Calculated properties

Within MACE-MPA-0 (machine-learned potential), Fe$_4$ScP$_2$ (P4$_2$/mnm) is found to have a mean atomic volume of 12 Å³ per atom.

Within r²SCAN, GaIn$_4$Ti$_5$ (P4/mmm) is found to have a formation energy from the elements of -0.3 eV atom⁻¹.

Within LDA+SOC, the (100) surface of CoPdNi (C2/m) (5.3 Å film) is found to have a work function of 5.1 eV.

Within r²SCAN, FeRh2S4 (Fd-3m) is found to have a formation energy from the elements of -0.5 eV atom⁻¹.

Within r²SCAN, In$_3$CuAu$_2$Y$_2$Ca (Cm) is found to have a DOS within ~0.4 eV of E$_F$ of 0.440 states/eV per atom.

MoPt3 (P63/mmc) was studied in r²SCAN, where its bulk modulus K equals 285 GPa.

Within GGA-PBEsol, a (110)-oriented Ag$_5$Pt$_3$ surface (P4/mmm) (7.9 Å thick film) is found to have a work function of 4.8 eV.

Cu$_4$RhTi (F$\bar{4}$3m) was studied in r²SCAN, where its unit-cell parameter a equals 6.693 Å.

Al$_2$Zn$_4$Sc$_3$ (C2/m) was studied in TM, where its DOS within ~0.2 eV of E$_F$ equals 0.662 states/eV per atom.

Within r²SCAN, SnCuAg$_2$ (Pm) (remark: doubtful) is found to have a DOS within ~0.4 eV of E$_F$ of 0.242 states/eV per atom.

Ca2PdIn (P4/mmm) was studied in r2SCAN+SOC, where its formation energy from the elements equals -0.6 eV atom⁻¹.

WTiTaZrC$_4$ (Cm) was studied in GGA-PBEsol, where its DOS within ~0.4 eV of E$_F$ equals 0.343 states/eV per atom, its Hill shear modulus equals 208.3 GPa, its polycrystalline Young's modulus (Hill) equals 509.1 GPa, its highest phonon frequency at q = 0 for the cell used in the calculation equals 714.1 cm^-1, its enthalpy of mixing ΔH$_{mix}$ from the C2/m end members ZrTi$_2$WC$_4$ and ZrTa$_2$WC$_4$ equals -13.36 meV/atom and its Poisson's ratio ν$_H$ in the Hill approximation equals 0.222.

Within HSE03, a molybdenum-for-titanium substitution (MoTi) in MnTaTi$_2$ (P4/mmm) (substituted fraction x = 1/16) is found to have a DOS within ~0.4 eV of E$_F$ of 0.656 states/eV per atom.

IrTa (Pmma) was studied in optB88-vdW, where its DOS within ~0.4 eV of E$_F$ equals 0.779 states/eV per atom.

a (100)-oriented RuCaBN surface (P4/nmm) (3.6 Å thick film) was studied in HSEsol (remark: doubtful: it includes the strain energy of another functional's geometry), where its surface energy σ equals 1.8 J m⁻².

Within N12, the (010) surface of Cr5Al (Cmmm) (12.1 Å film) (remark: doubtful) is found to have a DOS within ~0.2 eV of E$_F$ of 0.925 states/eV per atom, a near-E$_F$ spin polarization of -4.31 % and a largest atomic spin magnetic moment of 1.886 Bohr magnetons.

Within DFT-LDA, a neutral Hf-on-In antisite (next to 4 Hf, 2 In and 6 Ti) in Hf2Ti4In3 (C2/m) (27-atom cell) is found to have a DOS within ~0.4 eV of E$_F$ of 1.107 states/eV per atom.

Within r2SCAN+rVV10, the (100) surface of Pb5Se2Te3 (I4/mmm) (8.9 Å film) (remark: doubtful: it includes the strain energy of another functional's geometry) is found to have a surface energy σ of 0.4 J m⁻².

Ga substituting for Al (site 3 of 4) in ScAlN2 (Pm) (1 in 8) was studied in r²SCAN, where its substitutional energy equals 1.9 eV.

a (101)-oriented TiMg surface (P4/nmm) (16.4 Å thick film) was studied in r2SCAN+rVV10, where its work function equals 3.7 eV.

The (001) surface of Ba2CoN2 (I4/mmm) (6.3 Å film) was studied in PBEsol+SOC, where its calculated E$_{gap}$ equals 0.0 eV.

An indium-for-mercury substitution (InHg) in HgCu$_2$SiSTe$_3$ (Cm) (substituted fraction x = 1/4) was studied in DFT-LDA, where its substitutional energy equals 0.1 eV.

A silicon-for-aluminum substitution (SiAl) (7-fold site) in Al$_7$Ag$_2$Mg$_3$ (R$\bar{3}$m) (substituted fraction x = 1/28) was studied in TASK (remark: doubtful), where its DOS within ~0.4 eV of E$_F$ equals 0.277 states/eV per atom.

Within HSE03, a neutral O interstitial in Fe6PdNi5 (Cmmm) (36-atom cell) is found to have a largest atomic spin magnetic moment of 3.244 Bohr magnetons.